formula & symmetry & case & theory & 100 × F_cubic/F_harmonic at classical thermal displacements & four-phonon share of heat-carrying phonon scattering in per cent & percentage of lattice thermal conductivity from wave-like tunnelling \\
\hline
Sr3Ge2P4 & P2_1/c, monoclinic & at 300 K & r2SCAN+rVV10 & 19 & 4 & 6 \\
TmNbO4 & C2/c & at 300 K & r2SCAN & 14 & 7 & 8 \\
ErZnAsO & P4/nmm, tetragonal & at 600 K & r2SCAN & 25 & 15 & 7 \\
Ca2SnVO6 & P2_1/c, monoclinic & at 600 K & r2SCAN+U & 23 & 8 & 27 \\
stannite-type Cu2CdSiTe4 & - & at 600 K & r2SCAN+rVV10 & 30 & 29 & 5 \\
LuBiO4 & C2/c, monoclinic & at 600 K & r2SCAN & 22 & 13 & 24 \\
CaTiTeO6 & P312, trigonal & at 300 K & r2SCAN & 14 & 4 & 3 \\
CuSc5Se8 & F-43m & at 600 K & r2SCAN & 30 & 14 & 14 \\
ordered Sc2Se2.5S0.5 & C2/m, monoclinic & at 300 K & r2SCAN & 20 & 8 & 5 \\
Ti4SiN3 & P6_3/mmc, hexagonal & at 300 K & r2SCAN & 14 & 4 & 2 \\
SrZn2N2 & P-3m1, trigonal & at 300 K & r2SCAN & 19 & 7 & 3 \\
KNaMnO2 & Cccm, orthorhombic & at 300 K & r2SCAN+U & 24 & 26 & 31 \\